{"compound": "SrGa2P2", "space_group": "P63/mmc", "method": "PBEsol", "remark": "without LO-TO splitting", "highest zone-center phonon [cm⁻¹]": 310}
{"compound": "KNaMg2P2", "space_group": "P4mm", "method": "r²SCAN", "volume [Å³ per atom]": 23}
{"compound": "TiIrAgGa", "space_group": "F-43m", "method": "PBEsol", "remark": "without LO-TO splitting", "highest zone-center phonon [cm⁻¹]": 225}
{"compound": "HfAu4Zn", "space_group": "Cmmm", "method": "HSE03", "density of states within about 0.2 eV of the Fermi level [states/eV per atom]": 0.294}